First-principles data

Crystal	Symmetry	Case	Theory	Remark	Formation enthalpy [eV per atom]
TaCr4C5	R-3m	ferromagnetic	DFT-PBEsol	-	-0.02
In8Se5S3	Cm	-	PBE+D3(BJ)	-	-0.53
CoPt3Si4	Pm	-	DFT-r2SCAN	doubtful: it includes the strain energy of another functional's geometry	-0.65
NbMoS4	P-3m1	-	PBE+D3(BJ)	-	-1.07
GaIn2BN4	Pm	-	DFT-PBE	-	0.06
Ti2IrCu	P21/m	-	rev-vdW-DF2	doubtful: it includes the strain energy of another functional's geometry	-0.35
AlGaPSb	Pm	-	DFT-PBE	doubtful: it includes the strain energy of another functional's geometry	-0.30
Sn3Si2	R3m	-	PET-OMat-S (machine-learned potential)	-	0.17